Relaxed structures from a DFT study of an O vacancy near the interface of monoclinic HfO2(001) on amorphous SiO2

They can include metastable forms and reference structures, such as a clean host or a free molecule. Learned potentials proposed many of the starting structures, and made any amorphous part.

A reaction's end (FHHf50O177Si39), relaxed in r2SCAN:
268
Lattice="11.4649 0 0 0.1224 11.5557 0 0 0 26.6217" pbc="T T T"
O 10.473 1.821 0.11
O 0.471 4.079 0.067
O 2.865 8.643 0.093
O 7.904 8.818 0.087
O 3.43 11.324 0.092
O 1.157 6.729 0.197
O 6.161 4.172 0.309
O 2.761 2.301 0.512
O 9.574 5.325 0.475
O 0.572 9.306 0.514
O 7.439 0.24 0.63
Hf 5.662 11.404 0.692
O 5.437 7.008 0.763
Hf 3.527 6.78 0.957
Hf 9.976 9.013 0.964
Hf 0.762 2.232 1.225
Hf 7.761 4.484 1.261
Hf 9.111 0.777 1.407
Hf 4.727 3.196 1.389
Hf 0.11 5.587 1.575
Hf 2.396 10.098 1.551
O 3.602 4.894 1.748
Hf 6.809 7.984 1.675
O 1.179 0.312 1.775
O 8.302 2.675 1.818
O 5.843 9.724 1.886
O 10.608 7.348 1.989
O 5.466 1.445 2.365
O 10.123 10.683 2.399
O 0.904 3.773 2.546
O 7.734 6.164 2.473
O 3.282 8.353 2.569
O 10.806 1.745 2.746
O 8.601 8.669 2.716
O 6.285 4.014 2.833
O 1.664 6.272 2.806
O 3.853 10.968 2.774
O 3.541 2.855 3.233
O 10.301 5.107 3.211
O 8.136 0.554 3.292
O 1.243 9.737 3.275
O 5.882 7.581 3.501
Hf 0.209 0.002 3.658
Hf 7.141 2.291 3.695
Hf 2.612 4.619 3.694
Hf 9.483 6.971 3.708
Hf 4.833 9.351 3.749
Hf 3.971 1.054 4.031
Hf 1.769 7.931 4.128
Hf 8.665 10.297 4.099
Hf 10.857 3.353 4.157
Hf 6.314 5.688 4.178
O 1.935 0.786 4.41
O 8.854 3.037 4.508
O 4.316 5.393 4.472
O 6.652 10.032 4.456
O 11.222 7.558 4.553
O 5.865 1.311 5.039
O 10.549 10.549 5.048
O 1.311 3.634 5.103
O 8.222 5.927 5.119
O 3.648 8.246 5.16
O 11.15 1.469 5.342
O 4.372 10.725 5.349
O 6.601 3.778 5.393
O 2.059 6.079 5.407
O 8.947 8.387 5.37
O 3.598 2.042 5.912
O 1.364 8.97 5.92
O 8.283 11.295 5.933
O 10.5 4.385 5.958
O 5.957 6.588 6.059
Hf 1.594 1.735 6.291
Hf 10.852 8.62 6.341
Hf 6.281 10.96 6.3
Hf 8.482 4.053 6.351
Hf 3.926 6.357 6.376
Hf 9.909 0.412 6.715
Hf 5.322 2.744 6.722
Hf 3.111 9.652 6.745
Hf 0.779 5.06 6.788
Hf 7.705 7.344 6.791
O 2.148 11.447 7.047
O 8.977 2.234 7.131
O 4.369 4.529 7.135
O 6.72 9.122 7.1
O 11.318 6.852 7.225
O 10.89 10.273 7.647
O 6.22 1.046 7.662
O 1.666 3.349 7.72
O 8.586 5.651 7.771
O 4.013 7.955 7.769
O 4.788 10.521 7.938
O 0.11 1.288 7.958
O 7.026 3.625 7.999
O 2.451 5.921 8.031
O 9.358 8.193 8.032
O 8.835 0.08 8.526
O 2.016 9.301 8.507
O 4.295 2.432 8.558
O 11.17 4.706 8.627
O 6.681 7.035 8.688
Hf 7.923 1.872 8.909
Hf 5.68 8.809 8.947
Hf 1.105 11.116 8.889
Hf 3.335 4.212 8.973
Hf 10.244 6.515 9.069
Hf 4.715 0.594 9.299
Hf 0.179 2.891 9.382
Hf 7.123 5.205 9.436
Hf 9.394 9.83 9.361
Hf 2.51 7.557 9.452
O 2.72 0.251 9.69
O 7.405 9.534 9.733
O 9.653 2.437 9.868
O 5.114 4.898 9.851
O 0.542 7.115 9.906
O 11.275 10.129 10.208
O 6.607 0.839 10.257
O 2.053 3.168 10.321
O 8.987 5.377 10.4
O 4.447 7.733 10.393
O 7.349 3.292 10.541
O 5.151 10.231 10.518
O 0.481 0.996 10.562
O 2.846 5.603 10.616
O 9.701 7.923 10.728
O 4.34 1.596 11.104
O 2.129 8.857 11.1
O 8.985 10.954 11.144
O 11.277 3.861 11.261
O 6.74 6.121 11.524
Hf 2.334 1.216 11.563
Hf 9.236 3.623 11.593
Hf 4.735 5.926 11.615
Hf 7.076 10.46 11.613
Hf 0.134 8.26 11.7
Hf 6.152 2.195 11.805
Hf 10.77 11.538 11.841
Hf 3.866 9.476 11.908
Hf 1.592 4.583 12.023
Hf 8.437 7.033 12.388
O 7.541 8.759 12.389
O 3.037 11.146 12.384
O 5.038 3.858 12.468
O 1.488 6.878 12.537
O 11.022 9.836 12.716
O 9.661 1.657 12.8
O 7.23 0.671 12.883
O 2.583 2.9 12.897
O 4.021 7.732 13.014
O 7.632 3.075 13.059
O 9.388 4.937 13.086
O 5.468 10.526 13.086
O 0.717 0.658 13.164
O 3.314 5.403 13.239
O 10.52 7.074 13.156
Si 4.05 3.148 13.578
O 0.519 4.782 13.643
Si 2.728 6.887 13.572
O 4.796 1.62 13.678
Si 8.272 1.705 13.654
Si 10.63 5.586 13.918
Si 5.05 0.045 14.264
O 1.61 9.799 14.269
O 8.144 6.92 14.376
Si 0.858 11.276 14.474
O 4.076 3.719 15.052
O 2.277 7.363 15.053
O 3.963 11.01 15.121
O 10.813 11.035 15.063
O 8.231 1.664 15.277
O 6.19 0.195 15.387
O 10.465 5.391 15.516
Si 1.595 8.757 15.53
O 8.954 9.159 15.513
O 1.554 0.376 15.732
Si 8.31 7.675 15.776
O 11.507 8.625 15.944
Si 10.351 9.785 15.998
Si 6.931 1.334 16.243
Si 2.913 11.057 16.333
O 6.008 2.654 16.475
Si 4.644 3.533 16.545
O 6.857 7.793 16.45
O 2.443 9.532 16.684
Si 10.401 5.883 17.046
O 9.225 6.995 16.971
O 4.912 5 17.146
O 3.442 2.828 17.352
O 0.393 6.452 17.512
O 10.222 10.314 17.501
O 3.38 0.208 17.646
O 4.608 7.662 17.622
O 7.265 0.737 17.704
Si 6.112 8.304 17.77
O 6.312 9.897 17.827
O 10.078 4.722 18.169
Si 4.383 6.131 18.194
Si 3.045 1.634 18.349
O 2.811 5.89 18.485
O 1.484 1.68 18.726
Si 7.03 11.05 18.71
Si 1.299 6.325 18.85
Si 10.044 10.575 19.071
O 6.67 7.72 19.199
O 10.68 0.393 19.429
O 8.447 10.63 19.388
O 4.024 1.773 19.615
O 1.34 7.732 19.617
Si 10.685 4.4 19.666
O 0.616 5.212 19.802
O 5.93 11.373 19.848
Si 0.336 1.47 19.858
Si 5.965 6.41 19.882
O 10.748 9.385 19.919
O 10.985 2.853 19.977
O 7.153 5.355 20.218
O 1.815 10.133 20.447
Si 0.73 8.923 20.491
Si 4.8 0.797 20.64
O 9.655 4.889 20.814
O 1.08 0.969 21.222
O 5.232 6.749 21.315
Si 8.19 5.051 21.43
O 3.64 0.031 21.503
O 5.819 1.717 21.484
Si 2.163 11.256 21.58
H 3.52 3.52 21.798
F 2.719 3.048 21.927
O 5.098 4.156 21.966
O 0.554 8.476 22.044
O 7.661 3.657 22.128
Si 6.198 2.997 22.36
Si 4.938 5.704 22.505
O 8.184 6.287 22.508
O 1.718 10.607 23.024
O 3.473 5.81 23.11
Si 0.744 9.332 23.404
O 5.966 5.867 23.733
O 6.032 2.472 23.887
Si 7.358 6.655 23.873
O 10.767 9.805 23.943
O 7.047 8.198 24.207
O 10.107 0.69 24.328
O 11.183 2.985 24.426
O 1.7 4.632 24.418
O 8.263 10.404 24.492
O 3.519 1.428 24.597
Si 3.197 5.161 24.582
O 1.329 8.403 24.592
O 10.718 5.521 24.737
Si 9.792 10.752 24.796
Si 4.793 2.426 24.906
O 4.155 3.899 24.946
Si 0.297 4.349 25.073
O 8.152 6.05 25.146
Si 11.065 1.604 25.206
Si 7.239 9.415 25.28
O 1.105 1.071 25.666
O 3.443 6.23 25.708
Si 9.655 6.233 25.719
O 5.917 10.212 25.713
Si 2.738 1.093 25.979
O 10.118 7.737 25.981
Si 1.366 8.215 26.19
O 5.217 1.835 26.376
O 9.955 10.754 26.416

A reaction's end (FHHf50O177Si39), relaxed in r2SCAN:
268
Lattice="11.4649 0 0 0.1224 11.5557 0 0 0 26.6217" pbc="T T T"
O 0.601 4.093 0.037
O 10.535 1.858 0.087
O 2.925 8.662 0.078
O 7.98 8.86 0.117
O 3.494 11.333 0.081
O 1.247 6.73 0.217
O 6.145 4.175 0.285
O 2.814 2.308 0.491
O 0.619 9.307 0.507
O 7.487 0.28 0.59
O 9.688 5.273 0.557
Hf 5.718 11.417 0.65
O 5.519 7.023 0.729
Hf 3.607 6.788 0.899
Hf 10.027 9.022 0.974
Hf 0.814 2.244 1.214
Hf 7.759 4.513 1.218
Hf 9.154 0.807 1.389
Hf 4.733 3.199 1.365
Hf 2.439 10.108 1.545
Hf 0.167 5.587 1.583
O 3.625 4.922 1.732
Hf 6.855 8.014 1.679
O 1.222 0.326 1.768
O 8.325 2.709 1.788
O 5.872 9.752 1.873
O 10.664 7.362 2
O 5.486 1.456 2.336
O 10.153 10.705 2.393
O 0.934 3.779 2.537
O 7.773 6.179 2.454
O 3.312 8.355 2.551
O 10.837 1.758 2.731
O 8.645 8.683 2.72
O 6.313 4.039 2.808
O 1.678 6.276 2.845
O 3.867 10.975 2.785
O 3.56 2.869 3.216
O 10.361 5.132 3.244
O 8.158 0.574 3.263
O 1.27 9.749 3.264
O 5.911 7.598 3.486
Hf 0.234 0.014 3.649
Hf 7.162 2.312 3.669
Hf 2.639 4.636 3.696
Hf 9.521 6.981 3.709
Hf 4.853 9.365 3.741
Hf 3.989 1.071 4.019
Hf 1.791 7.945 4.122
Hf 8.688 10.322 4.09
Hf 10.878 3.365 4.152
Hf 6.339 5.703 4.165
O 1.953 0.806 4.405
O 6.673 10.049 4.446
O 8.87 3.049 4.5
O 4.34 5.412 4.465
O 11.244 7.579 4.565
O 5.881 1.336 5.018
O 10.566 10.569 5.042
O 1.327 3.655 5.097
O 8.241 5.944 5.113
O 3.663 8.268 5.148
O 11.168 1.485 5.342
O 4.391 10.742 5.345
O 6.615 3.801 5.378
O 2.081 6.095 5.42
O 8.965 8.406 5.372
O 3.61 2.06 5.899
O 1.378 8.989 5.918
O 8.296 11.325 5.916
O 10.512 4.391 5.963
O 5.974 6.608 6.046
Hf 1.607 1.754 6.287
Hf 8.493 4.07 6.344
Hf 10.864 8.639 6.342
Hf 6.295 10.98 6.289
Hf 3.943 6.375 6.372
Hf 9.918 0.435 6.711
Hf 5.331 2.769 6.709
Hf 3.117 9.674 6.737
Hf 0.785 5.08 6.785
Hf 7.715 7.366 6.784
O 2.146 11.466 7.042
O 8.987 2.256 7.138
O 4.368 4.546 7.126
O 6.726 9.144 7.093
O 11.322 6.871 7.232
O 6.22 1.067 7.649
O 10.891 10.296 7.645
O 1.661 3.369 7.712
O 8.587 5.668 7.772
O 4.011 7.977 7.753
O 4.79 10.54 7.93
O 0.108 1.307 7.967
O 7.027 3.642 7.99
O 2.452 5.937 8.036
O 9.359 8.215 8.035
O 8.828 0.099 8.518
O 4.288 2.45 8.54
O 2.016 9.322 8.507
O 11.164 4.724 8.632
O 6.678 7.057 8.676
Hf 7.919 1.892 8.908
Hf 5.673 8.828 8.936
Hf 1.094 11.132 8.889
Hf 3.32 4.226 8.968
Hf 10.237 6.534 9.07
Hf 4.706 0.616 9.279
Hf 0.16 2.91 9.384
Hf 7.112 5.226 9.428
Hf 2.493 7.573 9.444
Hf 9.384 9.853 9.363
O 2.706 0.284 9.671
O 7.392 9.559 9.729
O 5.098 4.917 9.828
O 9.638 2.45 9.89
O 0.528 7.125 9.918
O 11.26 10.157 10.21
O 6.588 0.862 10.251
O 2.024 3.195 10.312
O 8.973 5.405 10.421
O 4.427 7.757 10.368
O 7.334 3.316 10.538
O 5.131 10.252 10.51
O 0.467 1.019 10.585
O 2.826 5.617 10.624
O 9.693 7.943 10.725
O 4.314 1.625 11.078
O 2.104 8.855 11.107
O 8.96 10.989 11.142
O 11.247 3.881 11.278
Hf 2.324 1.239 11.544
O 6.716 6.141 11.481
Hf 9.209 3.646 11.615
Hf 4.711 5.938 11.595
Hf 7.055 10.486 11.607
Hf 0.106 8.271 11.714
Hf 6.123 2.22 11.793
Hf 10.621 0.012 11.855
Hf 3.845 9.492 11.891
Hf 1.538 4.613 12.038
O 5.007 3.887 12.45
Hf 8.398 7.04 12.36
O 7.534 8.786 12.374
O 2.977 11.152 12.35
O 1.456 6.877 12.551
O 10.974 9.846 12.705
O 9.61 1.678 12.836
O 7.185 0.696 12.896
O 2.533 2.92 12.877
O 4.016 7.715 12.959
O 7.582 3.106 13.059
O 9.371 4.931 13.133
O 5.429 10.554 13.082
O 0.623 0.62 13.244
O 3.296 5.391 13.234
O 10.456 7.093 13.2
Si 2.73 6.882 13.546
O 4.754 1.661 13.622
Si 3.999 3.188 13.55
Si 8.211 1.739 13.676
O 0.485 4.815 13.691
Si 10.592 5.611 13.982
Si 4.981 0.098 14.232
O 7.907 6.869 14.292
O 1.563 9.752 14.263
Si 0.741 11.187 14.515
O 3.985 3.681 15.05
O 2.356 7.357 15.034
O 3.839 11.098 15.025
O 10.707 10.844 15.105
O 8.12 1.726 15.302
O 6.058 0.286 15.409
Si 1.634 8.717 15.527
O 10.423 5.474 15.599
Si 8.002 7.507 15.75
O 8.951 8.845 15.69
O 1.412 0.278 15.804
O 0.104 8.506 15.967
Si 10.335 9.575 16.064
Si 6.816 1.409 16.274
O 6.523 7.861 16.298
Si 2.873 11.056 16.305
O 5.921 2.759 16.552
Si 4.506 3.581 16.563
O 2.507 9.502 16.653
O 8.554 6.511 16.934
O 4.548 5.113 17.09
Si 9.971 5.771 17.133
O 3.353 2.832 17.398
O 3.434 0.205 17.575
O 2.153 6.334 17.595
O 10.256 10.134 17.562
O 7.152 0.741 17.707
O 11.03 6.78 17.834
O 4.462 7.651 17.846
Si 5.972 8.272 17.755
O 6.207 9.866 17.832
Si 3.726 6.217 17.949
O 9.908 4.535 18.23
Si 3.05 1.577 18.353
O 1.491 1.5 18.709
Si 0.92 6.478 18.651
Si 6.965 11.016 18.687
H 5.849 5.318 19.041
O 6.742 7.673 19.054
Si 10.007 10.49 19.101
O 8.4 10.594 19.329
O 10.662 0.303 19.451
O 0.672 5.113 19.489
F 3.644 5.734 19.463
O 4.012 1.73 19.631
Si 10.741 4.297 19.648
O 1.246 7.695 19.641
Si 0.35 1.355 19.847
O 11.053 2.755 19.929
Si 6.429 6.333 19.902
O 5.907 11.319 19.867
O 10.679 9.353 20.043
O 7.803 5.693 20.4
Si 0.689 8.893 20.542
O 1.795 10.091 20.471
Si 4.824 0.781 20.66
O 10.012 4.758 21.032
O 1.12 0.942 21.233
O 5.503 6.683 21.212
O 3.658 0.021 21.531
O 5.889 1.686 21.467
Si 8.549 5.017 21.646
Si 2.189 11.212 21.594
O 5.255 4.142 21.881
O 7.797 3.618 22.101
O 0.57 8.437 22.093
Si 6.302 2.988 22.316
Si 5.091 5.671 22.401
O 8.53 6.124 22.851
O 3.626 5.841 23.018
O 1.76 10.574 23.043
Si 0.78 9.307 23.434
O 6.094 5.833 23.671
O 6.098 2.483 23.855
Si 7.471 6.565 24.016
O 10.82 9.809 23.983
O 10.164 0.711 24.324
O 1.745 4.774 24.329
O 7.188 8.131 24.273
O 11.34 2.983 24.396
Si 3.282 5.218 24.485
O 8.32 10.407 24.491
O 3.56 1.441 24.561
O 1.369 8.367 24.604
O 10.712 5.469 24.773
Si 9.844 10.776 24.807
Si 4.842 2.446 24.857
O 4.173 3.906 24.857
Si 0.394 4.375 25.051
Si 11.145 1.617 25.191
Si 7.32 9.403 25.29
O 8.124 5.982 25.401
O 3.539 6.257 25.644
O 1.166 1.047 25.662
O 5.981 10.187 25.697
Si 9.699 6.182 25.805
Si 2.801 1.098 25.958
O 10.152 7.695 26.017
Si 1.425 8.214 26.201
O 5.246 1.846 26.332
O 10.008 10.78 26.425

A reaction's end (FHHf50O177Si39), relaxed in r2SCAN:
268
Lattice="11.4649 0 0 0.1224 11.5557 0 0 0 26.6217" pbc="T T T"
O 10.477 1.81 0.11
O 0.47 4.074 0.066
O 2.862 8.642 0.087
O 7.902 8.811 0.084
O 3.43 11.326 0.081
O 1.148 6.73 0.195
O 6.17 4.17 0.312
O 2.764 2.302 0.511
O 9.575 5.322 0.463
O 0.569 9.305 0.511
O 7.438 0.231 0.635
O 5.435 7.009 0.747
Hf 5.66 11.399 0.698
Hf 3.526 6.78 0.952
Hf 9.973 9.008 0.961
Hf 0.766 2.229 1.224
Hf 7.77 4.478 1.262
Hf 9.111 0.771 1.407
Hf 4.732 3.196 1.394
Hf 2.396 10.098 1.545
Hf 0.109 5.584 1.573
O 3.607 4.897 1.747
Hf 6.808 7.975 1.671
O 1.18 0.309 1.77
O 8.306 2.669 1.818
O 5.847 9.717 1.886
O 10.605 7.343 1.985
O 5.47 1.443 2.37
O 10.125 10.678 2.396
O 0.905 3.771 2.544
O 7.735 6.16 2.47
O 3.283 8.351 2.563
O 10.809 1.741 2.745
O 8.6 8.665 2.714
O 6.288 4.01 2.834
O 1.663 6.27 2.804
O 3.859 10.967 2.764
O 3.543 2.854 3.231
O 10.299 5.102 3.206
O 8.139 0.55 3.294
O 1.247 9.736 3.271
O 5.878 7.574 3.494
Hf 0.211 0 3.656
Hf 7.144 2.286 3.697
Hf 2.614 4.618 3.693
Hf 9.484 6.969 3.707
Hf 4.835 9.348 3.746
Hf 3.974 1.052 4.029
Hf 1.771 7.929 4.125
Hf 8.667 10.292 4.099
Hf 10.859 3.35 4.155
Hf 6.315 5.684 4.178
O 1.938 0.784 4.406
O 8.857 3.034 4.507
O 4.318 5.387 4.474
O 11.223 7.556 4.55
O 6.653 10.026 4.456
O 5.867 1.308 5.04
O 10.552 10.546 5.046
O 1.314 3.632 5.101
O 8.223 5.925 5.117
O 3.65 8.244 5.157
O 11.154 1.467 5.341
O 4.373 10.723 5.343
O 6.605 3.776 5.393
O 2.062 6.077 5.406
O 8.95 8.384 5.369
O 3.601 2.042 5.909
O 1.367 8.968 5.917
O 8.285 11.29 5.932
O 10.503 4.385 5.955
O 5.96 6.588 6.056
Hf 1.597 1.734 6.289
Hf 10.855 8.618 6.34
Hf 6.283 10.959 6.298
Hf 8.485 4.051 6.351
Hf 3.929 6.355 6.376
Hf 9.912 0.41 6.714
Hf 5.325 2.743 6.723
Hf 3.114 9.65 6.743
Hf 0.782 5.059 6.787
Hf 7.707 7.342 6.791
O 2.151 11.445 7.043
O 8.979 2.232 7.128
O 4.376 4.53 7.138
O 6.723 9.12 7.099
O 11.322 6.851 7.224
O 10.894 10.271 7.646
O 6.223 1.044 7.66
O 1.67 3.348 7.718
O 8.589 5.65 7.769
O 4.017 7.954 7.767
O 4.791 10.52 7.933
O 0.114 1.286 7.956
O 7.03 3.625 7.999
O 2.456 5.918 8.032
O 9.362 8.191 8.031
O 8.841 0.08 8.526
O 2.02 9.3 8.505
O 4.298 2.431 8.556
O 11.173 4.705 8.623
O 6.683 7.033 8.687
Hf 7.927 1.872 8.909
Hf 5.684 8.808 8.945
Hf 1.111 11.116 8.886
Hf 3.341 4.212 8.976
Hf 10.248 6.514 9.069
Hf 4.721 0.594 9.297
Hf 0.184 2.891 9.381
Hf 7.127 5.204 9.437
Hf 9.4 9.829 9.361
Hf 2.515 7.556 9.452
O 2.726 0.252 9.686
O 7.411 9.533 9.731
O 9.658 2.441 9.862
O 5.12 4.893 9.861
O 0.547 7.112 9.906
O 11.282 10.127 10.206
O 6.611 0.84 10.255
O 2.058 3.169 10.319
O 8.991 5.376 10.395
O 4.453 7.732 10.394
O 7.354 3.293 10.541
O 5.155 10.232 10.513
O 0.486 0.995 10.56
O 2.853 5.603 10.621
O 9.706 7.921 10.731
O 4.344 1.6 11.101
O 2.135 8.852 11.099
O 8.994 10.95 11.143
O 11.283 3.865 11.258
O 6.746 6.123 11.531
Hf 2.341 1.217 11.56
Hf 9.242 3.626 11.59
Hf 4.741 5.924 11.624
Hf 7.081 10.462 11.607
Hf 0.14 8.257 11.701
Hf 6.154 2.2 11.807
Hf 10.78 11.533 11.84
Hf 3.873 9.475 11.905
Hf 1.599 4.582 12.026
Hf 8.443 7.04 12.395
O 7.546 8.764 12.392
O 3.039 11.143 12.377
O 5.044 3.859 12.491
O 1.493 6.879 12.543
O 11.033 9.833 12.717
O 9.673 1.657 12.782
O 7.239 0.673 12.869
O 2.589 2.899 12.893
O 4.026 7.732 13.016
O 7.645 3.075 13.055
O 9.389 4.943 13.085
O 5.47 10.524 13.078
O 0.727 0.662 13.164
O 3.318 5.404 13.249
O 10.527 7.076 13.16
Si 8.287 1.702 13.64
Si 4.049 3.142 13.593
O 0.52 4.779 13.643
Si 2.733 6.89 13.579
O 4.803 1.616 13.674
Si 10.634 5.587 13.919
Si 5.063 0.043 14.26
O 1.621 9.808 14.277
O 8.164 6.941 14.388
Si 0.873 11.286 14.479
O 4.024 3.687 15.078
O 2.283 7.373 15.059
O 3.978 11.022 15.129
O 10.826 11.045 15.063
O 8.263 1.649 15.259
O 6.223 0.174 15.36
O 10.47 5.389 15.517
Si 1.609 8.771 15.541
O 8.969 9.173 15.554
O 1.57 0.387 15.737
Si 8.331 7.684 15.795
O 11.524 8.647 15.972
Si 10.37 9.809 16.019
Si 6.954 1.325 16.213
Si 2.931 11.072 16.342
O 6.022 2.644 16.377
Si 4.672 3.524 16.548
O 6.878 7.786 16.474
O 2.464 9.545 16.691
Si 10.416 5.879 17.047
O 9.245 6.994 16.985
O 4.937 5.013 17.11
O 3.512 2.839 17.428
O 0.41 6.444 17.509
O 10.256 10.37 17.514
O 4.623 7.663 17.628
O 3.4 0.222 17.656
O 7.288 0.722 17.667
Si 6.125 8.307 17.785
O 6.326 9.896 17.839
O 10.094 4.718 18.174
Si 4.397 6.122 18.174
Si 3.057 1.635 18.384
O 2.826 5.887 18.477
O 1.475 1.687 18.695
Si 7.041 11.07 18.7
Si 1.317 6.329 18.847
F 6.55 3.096 19.089
Si 10.054 10.589 19.088
O 6.67 7.721 19.223
H 6.831 3.939 19.413
O 8.456 10.651 19.391
O 10.707 0.385 19.506
O 1.358 7.74 19.609
O 3.935 1.742 19.721
Si 10.702 4.404 19.67
O 0.628 5.225 19.81
O 5.929 11.403 19.822
Si 0.368 1.479 19.867
Si 5.951 6.413 19.886
O 10.742 9.368 19.908
O 11.017 2.862 20
O 7.161 5.335 20.195
O 1.79 10.154 20.443
Si 0.727 8.922 20.483
Si 4.804 0.775 20.676
O 9.658 4.891 20.811
O 1.181 1.028 21.22
O 5.232 6.711 21.323
Si 8.197 5.03 21.442
O 3.791 11.519 21.544
O 5.809 1.643 21.578
Si 2.182 11.249 21.585
O 5.126 4.122 21.966
O 0.558 8.471 22.036
O 7.675 3.624 22.103
Si 6.201 2.972 22.371
Si 4.927 5.644 22.501
O 8.153 6.278 22.494
O 1.694 10.612 23.021
O 3.462 5.772 23.105
Si 0.733 9.327 23.398
O 5.945 5.861 23.74
O 6.073 2.499 23.924
Si 7.335 6.645 23.871
O 10.75 9.79 23.93
O 7.039 8.192 24.207
O 10.112 0.678 24.323
O 11.159 2.983 24.427
O 1.711 4.571 24.411
O 8.254 10.399 24.49
O 3.535 1.447 24.593
Si 3.196 5.145 24.585
O 1.322 8.403 24.587
O 10.737 5.526 24.733
Si 9.786 10.742 24.79
Si 4.819 2.435 24.921
O 4.168 3.903 24.976
Si 0.297 4.339 25.072
O 8.161 6.04 25.124
Si 11.063 1.597 25.205
Si 7.233 9.409 25.28
O 1.114 1.082 25.652
O 3.414 6.229 25.702
Si 9.658 6.231 25.708
O 5.913 10.207 25.717
Si 2.746 1.101 25.971
O 10.115 7.736 25.975
Si 1.362 8.214 26.186
O 5.221 1.829 26.389
O 9.952 10.745 26.41
